Calculated properties

Compound & Case & Method & Remark & Solution energy at the most stable site (relative to the free gas, negative if bound, median of 5 cells) [eV] \\
\hline
amorphous SiO2 of ordinary density, built by bond switching & one triplet O2 molecule & r2SCAN on r2SCAN+rVV10 geometries & not checked against measurements; the glass is a bond-switching model; the search can miss sites where the gas takes an electron or reacts; in some cells a structure isn't fully relaxed & -0.09 \\